## a-InGaZnO4 (low density, 4.75 g/cc), H atom (neighbours Zn at 1.72 Å (which has 3 O), In at 2.20 Å (5 O), In at 2.21 Å (5 O); nearest O at 2.37 and 2.64 Å) at interstitial H (charge -1; as H on metal; nearest metals Zn at 1.7 Å, In at 2.2 Å, In at 2.2 Å, Ga at 2.9 Å and In at 3.3 Å)
HSE06 on r2SCAN geometries results
remark: such values missed their lab check, which had only other elements; a learned potential made the glass; usually not the lowest form at this charge; includes a lasting rearrangement of the glass
²H NMR quadrupolar coupling parameter C_Q: 0.047 MHz
EFG asymmetry parameter η: 0.43